DFT results

[HSE06 + spin-orbit coupling] AgNO3 (Pbca), holes: Seebeck coefficient at 600 K and a carrier concentration of 1e+18 cm⁻³ = 700 μV/K, Seebeck coefficient at 600 K and a carrier concentration of 1e+19 cm⁻³ = 502 μV/K, Seebeck coefficient at 600 K and a carrier concentration of 1e+20 cm⁻³ = 305 μV/K, Seebeck coefficient at 600 K and a carrier concentration of 1e+21 cm⁻³ = 122 μV/K
[r2SCAN + spin-orbit coupling] tilasite (CaMg(AsO4)F), electron carriers: Seebeck coefficient at 900 K and a carrier concentration of 1e+18 cm⁻³ = -547 μV/K, Seebeck coefficient at 900 K and a carrier concentration of 1e+19 cm⁻³ = -350 μV/K, Seebeck coefficient at 900 K and a carrier concentration of 1e+20 cm⁻³ = -167 μV/K
[DFT (r2SCAN)] HfTiN2 (P4/mmm, tetragonal), at 300 K: Λ_median of heat-carrying phonons = 87 nm, median velocity of the phonons responsible for heat conduction = 2.9 km/s, median phonon scattering time for heat-carrying modes = 35 ps
[DFT (r2SCAN)] Tl2Zr3OF12 (R-3m), at 300 K: third-order anharmonic force in classically sampled thermal configurations as a percent of the harmonic force = 15, percentage contribution of four-phonon processes to the scattering of heat-carrying phonons = 13, 100 × κC/(κP + κC) = 52